Calculated properties

1. (101)-oriented alpha-cristobalite SiO2 with 4.9 Q3 Si-OH surface sites per nm², band of the O-H stretch of weakly hydrogen-bonded OH bonded to Si (the higher in wavenumber of 2 such; 2 modes per cell) at the reacting site before the step O-H* + SiMe2(NMe2)2 → O-SiMe2(NMe2)* + HNMe2, 1.6 nm² per periodic cell: DFT-PBEsol (remark: not checked against measurements; rough, from few k-points) in-plane IR intensity per cell (x + y) 790 km/mol